{"formula": "Mo (molybdenum)", "sg": "Im3̄m, cubic", "case": "cleavage fracture on a (100) plane decorated with Mg_Mo substitutional defects, 2.52 Mg per nm² or 1 per 4 primitive cells of the plane, neutral cell, cut between atomic planes 1.58 Å apart", "xc": "r2SCAN+rVV10 on r2SCAN geometries", "remark": "not checked against measurements; r2SCAN probably overstates the clean faces' magnetism", "rigid ΔW_sep per Mg atom (doped minus pure crystal) [eV]": -2.52, "maximum traction under rigid separation (estimated at the r2SCAN peak-traction opening) [GPa]": 39.8, "relative change in peak traction compared with the pure crystal, estimated at the r2SCAN peak opening [%]": -10.7}